[r2SCAN] C15 SrRh2(100) surface, outermost layer Sr, subsurface 2 Rh and, on the other side, outermost layer 2 Rh, subsurface Sr: mean surface energy = 1.42 J/m², mean tensile surface stress averaged over directions = 1.7 N/m